polar orthorhombic (Pca21) Hf0.5Zr0.5O2 with Gd on 6.25% of the cation sites, Ga on 6.25% of the cation sites and compensating vacancies on 3.12% of the O sites, stress-free, one quasi-random Hf14Zr14Gd2Ga2O62 cell, single domain, axis 1 the long one and 3 along the polarization as counted from fluorite | r2SCAN+rVV10 (remark: not checked against measurements) | C44 76 GPa | C55 67 GPa | C66 105 GPa
loss of neutral Ga(O2CH) on electron ionization of gaseous Ga(O2CH)2 to leave a rearranged O2CH⁺ cation and 2 free electrons | B2GP-PLYP-D3(BJ)//ωB97X-D3(BJ) (remark: not checked against measurements) | minimum energy thermochemically required for the reaction at 0 K 9.88 eV